Calculated properties

formula; symmetry; system; method; remark; result
c-silicon; -; oxygen interstitial complexed with a substitutional selenium atom, in its lowest form at each charge; r²SCAN; -; "lowest principal value of the elastic dipole (positive if it expands the crystal) (charge +2, Fermi level at the valence band top) 5.2 eV; middle principal value of the elastic dipole (positive if it expands the crystal) (charge +2, Fermi level at the valence band top) 6.0 eV; highest principal value of the elastic dipole (positive if it expands the crystal) (charge +2, Fermi level at the valence band top) 19.9 eV"
wurtzite gallium nitride; -; sulfur at the nitrogen position complexed with iron at the gallium position, in its lowest form at each charge; DD-r²SCAN; not checked against measurements; "lowest principal value of the elastic dipole (positive if it expands the crystal) (charge 0) 16.4 eV; middle principal value of the elastic dipole (positive if it expands the crystal) (charge 0) 18.3 eV; highest principal value of the elastic dipole (positive if it expands the crystal) (charge 0) 19.6 eV"
3C-silicon carbide; F-43m; potassium interstitial, in the lowest form on its migration path; PBEsol; not checked against measurements; "lowest principal value of the elastic dipole (positive if it expands the crystal) (charge +1, Fermi level at the valence band top) 10.6 eV; middle principal value of the elastic dipole (positive if it expands the crystal) (charge +1, Fermi level at the valence band top) 10.6 eV; highest principal value of the elastic dipole (positive if it expands the crystal) (charge +1, Fermi level at the valence band top) 57.1 eV"
alpha-alumina; R-3c; vacant aluminum site complexed with chlorine at the oxygen position, in its lowest form at each charge; HSE06; "the spin is unsure; not checked against measurements"; "lowest principal value of the elastic dipole (positive if it expands the crystal) (charge 0) 7.0 eV; middle principal value of the elastic dipole (positive if it expands the crystal) (charge 0) 7.7 eV; highest principal value of the elastic dipole (positive if it expands the crystal) (charge 0) 27.5 eV"